DFT results

## K2CoH7 [Imm2]
DFT (r2SCAN) results
Bader charge on H: -0.29 e